hybrid DFT (HSE06) gives Cl-doped amorphous In-Ga-O (one Cl_O, In:Ga = 1:5) (O site, originally CN = 3 with r(O–Ga) = 1.87, 1.91, 1.92 Å) (remark: a learned potential made the glass; not checked against measurements; one site in one model; includes a lasting rearrangement of the glass) a ΔE for filling V_O with ½Cl₂ (q = 0 → +1, E_F = E_CBM, negative if favorable) of -1.67 eV and a ΔE for filling V_O with ½Cl₂ (q = +2 → +1, E_F = E_CBM, negative if favorable) of -1.37 eV.